{"compound": "GaCu2AuS4", "space_group": "P1, No. 1", "method": "GAM", "N(E) within ~0.4 eV of EF [states/eV per atom]": 0.623}
{"compound": "TiNbSe2Te2", "space_group": "C2/m", "method": "LDA", "N(E) within ~0.4 eV of EF [states/eV per atom]": 0.737}
{"compound": "W3Zr3C5", "space_group": "Cm, No. 8", "system": "-2% (001) biaxial strain", "method": "vdW-DF-cx", "N(E) within ~0.4 eV of EF [states/eV per atom]": 0.366}
{"compound": "Ru3Zr3Si2Ge", "space_group": "P-62m, No. 189", "system": "P-62m-ordered, unlike-pair fraction 50%", "method": "HSE06", "N(E) within ~0.4 eV of EF [states/eV per atom]": 0.345}
{"compound": "Au3CuNi8", "space_group": "P-6m2, No. 187", "system": "under an applied pressure of 3 GPa", "method": "PBEsol", "N(E) within ~0.4 eV of EF [states/eV per atom]": 1.716, "spin polarization near the Fermi level [%]": -39.77, "maximum local spin moment [μ_B]": 0.418}
{"compound": "Zr2SeS", "space_group": "P-3m1", "method": "PBEsol", "N(E) within ~0.4 eV of EF [states/eV per atom]": 0.392}
{"compound": "Mn5Ga2Ge", "space_group": "I-4m2", "system": "+2% biaxial strain in the (001) plane", "method": "r2SCAN", "remark": "not the ground state", "N(E) within ~0.4 eV of EF [states/eV per atom]": 0.704, "maximum local spin moment [μ_B]": 3.894, "E_strained − E_unstrained [meV per atom]": 3.150, "average of the two in-plane principal stresses (tension taken as positive) [GPa]": 1.821}
{"compound": "CrFeB4", "space_group": "P6/mmm", "method": "MS-PBEl", "N(E) within ~0.4 eV of EF [states/eV per atom]": 0.426, "spin polarization near the Fermi level [%]": -8.26, "maximum local spin moment [μ_B]": 2.100}
{"compound": "Al6AsS4", "space_group": "Cmcm, No. 63", "method": "PBEsol", "N(E) within ~0.4 eV of EF [states/eV per atom]": 0.236}
{"compound": "Sc2Sr3O7", "space_group": "I4/mmm, No. 139", "method": "LAK", "remark": "doubtful: the average over energy may be far from the value at the Fermi level itself, and can even change the other way", "N(E) within ~0.4 eV of EF [states/eV per atom]": 0.937}
{"compound": "Ca4Hf3RuO12", "space_group": "P4/mmm", "method": "r2SCAN", "N(E) within ~0.4 eV of EF [states/eV per atom]": 0.099, "spin polarization near the Fermi level [%]": -83.52, "maximum local spin moment [μ_B]": 1.566}
{"compound": "r-Al2Ti", "system": "under an applied pressure of 15 GPa", "method": "LAK", "N(E) within ~0.4 eV of EF [states/eV per atom]": 0.356}
{"compound": "Ni2In-type SnMn2", "system": "ferromagnetic order", "method": "r2SCAN", "N(E) within ~0.4 eV of EF [states/eV per atom]": 0.618, "spin polarization near the Fermi level [%]": -50.54, "maximum local spin moment [μ_B]": 3.525}
{"compound": "Hf2Ta2S5Se3", "space_group": "P3m1", "method": "r2SCAN", "N(E) within ~0.4 eV of EF [states/eV per atom]": 0.333}
{"compound": "Sn2Cu4Eu", "space_group": "I4/mcm, No. 140", "method": "r2SCAN", "N(E) within ~0.4 eV of EF [states/eV per atom]": 0.940, "spin polarization near the Fermi level [%]": 70.71, "maximum local spin moment [μ_B]": 6.912}
{"compound": "WAu3", "space_group": "Pmmn", "method": "HSE06", "N(E) within ~0.4 eV of EF [states/eV per atom]": 0.756}
{"compound": "Sn4Ni", "space_group": "P3_121, No. 152", "system": "using the IrSn4 cell parameters", "method": "optB88-vdW", "N(E) within ~0.4 eV of EF [states/eV per atom]": 0.450}
{"compound": "Ir2RuWO8", "space_group": "Cmm2, No. 35", "system": "[100] axis strained uniaxially by +1%", "method": "LDA", "N(E) within ~0.4 eV of EF [states/eV per atom]": 0.509}
{"compound": "Pd2Ir7La3", "space_group": "R-3m, No. 166", "method": "LDA (VWN)", "N(E) within ~0.4 eV of EF [states/eV per atom]": 0.847}
{"compound": "Ru4ZrHf3", "space_group": "Pmmm, No. 47", "method": "HISS", "N(E) within ~0.4 eV of EF [states/eV per atom]": 0.128}
{"compound": "W2MoCo2Ni7", "space_group": "C2/m", "system": "-1.5% biaxial strain in the (010) plane", "method": "r2SCAN", "N(E) within ~0.4 eV of EF [states/eV per atom]": 0.959, "E_strained − E_unstrained [meV per atom]": 6.891, "average of the two in-plane principal stresses (tension taken as positive) [GPa]": -6.404}
{"compound": "Mn2LaSr2O7", "space_group": "I4mm, No. 107", "system": "NM calculation", "method": "WC", "N(E) within ~0.4 eV of EF [states/eV per atom]": 0.820}
{"compound": "In3ZnMg2Sr2Si4", "space_group": "Cm, No. 8", "method": "PBEsol", "N(E) within ~0.4 eV of EF [states/eV per atom]": 0.298}
{"compound": "Zr9Pd11", "space_group": "I4/m", "system": "at 8 GPa", "method": "PBEsol", "N(E) within ~0.4 eV of EF [states/eV per atom]": 0.850}
{"compound": "MgSiB4", "space_group": "P6/mmm, No. 191", "method": "optB88-vdW", "N(E) within ~0.4 eV of EF [states/eV per atom]": 0.158}
{"compound": "W17O47", "space_group": "P2/m, No. 10", "method": "PBEsol", "N(E) within ~0.4 eV of EF [states/eV per atom]": 0.218}
{"compound": "Cu2C3S3", "space_group": "P-1", "system": "at 9 GPa", "method": "r2SCAN", "N(E) within ~0.4 eV of EF [states/eV per atom]": 0.265}
{"compound": "Al4Ga4AsPSb6", "space_group": "Cm, No. 8", "system": "under an applied pressure of 3 GPa", "method": "PBEsol", "N(E) within ~0.4 eV of EF [states/eV per atom]": 0.058}
{"compound": "Al9Ga3N2", "space_group": "P-3m1", "method": "r2SCAN+D3(BJ)", "N(E) within ~0.4 eV of EF [states/eV per atom]": 0.313}
{"compound": "MoCrN2", "space_group": "Cm, No. 8", "system": "using the CrNbN2 cell parameters", "method": "PBEsol", "N(E) within ~0.4 eV of EF [states/eV per atom]": 0.485, "maximum local spin moment [μ_B]": 2.311}
{"compound": "Pt6TiGe6", "space_group": "P6/mmm, No. 191", "method": "r2SCAN", "remark": "doubtful: the average over energy may be far from the value at the Fermi level itself, and can even change the other way", "N(E) within ~0.4 eV of EF [states/eV per atom]": 0.574}
{"compound": "CuCo", "space_group": "P-3m1, No. 164", "method": "HSE06", "N(E) within ~0.4 eV of EF [states/eV per atom]": 0.334, "spin polarization near the Fermi level [%]": -24.86, "elastic stiffness c11 [GPa]": 104.4, "elastic stiffness c12 [GPa]": 199.9, "elastic stiffness c13 [GPa]": 51.11, "elastic stiffness c33 [GPa]": 257.1}